## HoMn<sub>4</sub>Fe<sub>2</sub>Al<sub>6</sub> (Immm)
GGA-PBE results
average volume per atom: 14 A^3/atom